Calculated properties

compound  space group  case  functional  local spin population from Voronoi analysis [electrons]
monoclinic HfO2  P21/c  N on O's site next to interstitial Cu, charge +1, spin 1/2, on the O site with 3 Hf at a mean 2.08 Å, about C1 symmetry, nucleus: Cu with 1 N at 1.90 Å, 3 O at 1.94 to 1.95 Å and 2 Hf at 2.52 to 2.54 Å, part of the defect and with the most spin  PBEsol on HSE06 geometries  0.457